| Formula | Space group | Case | Theory | Remark | Result | experiment |
|---|---|---|---|---|---|---|
| orthorhombic MnCoPd3Pt3 | Pmm2 | lattice fixed to that of MnCoPd3Fe3 | GGA-PBE | - | net spin moment 0.9 μB per atom | - |
| hexagonal CaMg9Co2 | P6/mmm | - | GGA-PBE | - | density of electronic states g(E) within roughly 0.4 eV on either side of the Fermi level 0.758 states/eV per atom | - |
| CdI2-type HfS2 | - | under uniaxial strain of -2% in the [1-100] direction | PBE+D3(BJ) | - | calculated min. direct gap 1.754 eV | - |
| FeRhO4 | - | sheet, on the lattice of FeCoO4 | LDA | - | vacuum work function 7.7 eV | - |
| BN | P-6m2 | - | rVV10 | - | bulk modulus B 139 GPa | BN (c-BN, F-43m): bulk modulus = 377 GPa |
| tetragonal ordered LiCl0.5I0.5 | P4mm | - | PBE+D3(BJ) | - | E_f -1.7 eV per atom | - |
| BiSbSTe2 | - | 2D sheet | PW91 | doubtful | VBM depth below vacuum 5.3 eV | - |
| trigonal GaYN2 | P3m1 | - | SevenNet-0+D3(BJ) (machine-learned potential) | doubtful: it relaxed to a cell whose proportions differ from the given one's by over 8%; without LO-TO splitting | maximum zone-center phonon frequency (no LO-TO splitting) 524 cm⁻¹ | - |